r2SCAN+D3(BJ) predicts that the v_{Zn}⁰ defect (site 2 of 6) in monoclinic CdZn3O4 (Pm) (32-site supercell) (remark: doubtful: the moment doesn't fit the electron count, so bands are partly filled on this k-mesh) has a net spin magnetisation per cell of 1.821 μ_B and a maximum atom-resolved spin moment of 0.395 μ_B.
DFT-PBEsol gives the Ti_{W} defect in orthorhombic Ba2WO5 (Pnma) (site fraction 1/4) a net spin magnetisation per cell of 2 μ_B and a maximum atom-resolved spin moment of 0.692 μ_B.